Formula  Space group  Case  Functional  Remark  m_loc(Mg), q = +1, PAW-sphere projection [μ_B]  m_loc(Mg), q = -1, PAW-sphere projection [μ_B]
rutile tin(IV) oxide  P4_2/mnm  Mg at the Sn position (Mg_Sn)  r2SCAN  the spin is unsure; this charge state isn't settled  0.00  0.00
WO3  P21/c  Mg on W's site  r2SCAN  this charge state isn't settled  0.00  0.00